Computed values

Al$_{2}$CuNaSe$_{4}$ (I-42m, tetragonal) by DFT-r2SCAN => m$_{e}$* in the ab plane 0.20 m_0, conduction-band effective mass along c 0.26 m_0
RuZnRbBr$_{6}$ (P312, trigonal) by DFT-HSE06 => maximum absolute site-projected moment within Ru spheres 0.79 μ_B
CsPb2AlCl8 (P-1) by r2SCAN+rVV10 => EFG tensor eigenvalue V$_{zz}$ for Cs 4.14 ×10²¹ V/m², EFG asymmetry (Cs) 0.63, unsigned quadrupole coupling constant (QCC) of Cs 0.344 MHz, frequency of the uppermost Cs NQR line 0.071 MHz, EFG tensor eigenvalue V$_{zz}$ for Pb -14.1 ×10²¹ V/m², EFG asymmetry (Pb) 0.97
FeO$_{7}$S (P-1, triclinic) by r2SCAN+rVV10 => elastic modulus c$_{45}$ -0.4 GPa, elastic modulus c$_{46}$ -3.5 GPa, elastic modulus c$_{56}$ -0.2 GPa
SnSc$_{2}$O (Pnma, orthorhombic) by DFT-r2SCAN => density of states at the Fermi energy including spin-orbit interaction 0.43 per eV per atom
UAuKSe$_{3}$ (Cmcm, orthorhombic) by r2SCAN+rVV10 => effective mass of holes in the a direction 1.8 m_0, hole effective mass along [001] 3.5 m_0
Ta3Mo (Pmma) by DFT-r2SCAN => real dielectric function ε$_{1}$(633 nm) -2.3, ε$_{2}$ at 633 nm 16
C10H13NaO9 (P-1) by r2SCAN+rVV10 => elastic modulus c$_{24}$ -0.5 GPa, elastic modulus c$_{25}$ -1.5 GPa, elastic modulus c$_{26}$ -8.5 GPa, elastic modulus c$_{34}$ 3.1 GPa, elastic modulus c$_{35}$ 4.7 GPa, elastic modulus c$_{36}$ -4.1 GPa